Crystal  System  Method  Remark  Desorption energy of the etch product [eV]
amorphous AlF3 model  reaction AlH3* → Al vacancy + AlH3(g) at a top Al atom (originally bonded to 5 F), in-plane supercell area: 1.39 nm2  HSE06-D3(BJ)//r²SCAN+rVV10  not checked against measurements; a state may be metastable; one site of one small amorphous model  3.03